GW (G0W0 from r2SCAN) run on InGa5Sb6 (space group R3), -2% biaxial strain in the (0001) plane finished: computed lowest direct bandgap = 0.716 eV
optB86b-vdW run on Al4 Cu3 Ru1 (space group P4/mmm) finished: DOS near E_F (about ±0.2 eV) = 0.264 states/eV per atom
DFT-LDA run on CdIn2GeO6 (space group R-3) finished: computed lowest direct bandgap = 1.169 eV
PET-MAD-S 1.6 (machine-learned potential) run on ScGaAlN3 (space group P3m1), +1.5% biaxial strain in the (0001) plane, other dimensions held finished: ΔE vs. the undeformed cell = 8.177 meV per atom, mean in-plane stress σ_∥ (positive = tensile) = 8.807 GPa
rev-vdW-DF2 run on YAgS2 (space group P-421m) (remark: doubtful: it includes the strain energy of another functional's geometry) finished: enthalpy of formation = -1.49 eV/atom
r2SCAN+SOC run on C4 Hf1 Nb1 V2 (space group Cmmm) finished: cell volume per atom = 10.5 Å^3/atom
HSEsol run on Al1 Cu2 Rh1 (space group P4/mmm) finished: DOS near E_F (about ±0.2 eV) = 0.180 states/eV per atom, Fermi-surface average of v_F = 8.392 10⁵ m/s
AM05 run on Mn1 Ni5 (space group Cmmm) (remark: doubtful: it includes the strain energy of another functional's geometry) finished: enthalpy of formation = -0.03 eV/atom